C26H26N2S4 (P1) by r2SCAN+rVV10 => me* at 9° from the (010) plane normal 0.74 m0, effective electron mass at 9° to the a direction 1.3 m0